First-principles data

- Yb₃SbIBr₂ (P4/mmm, tetragonal): r²SCAN+rVV10 E$_{f}$ -1.72 eV atom⁻¹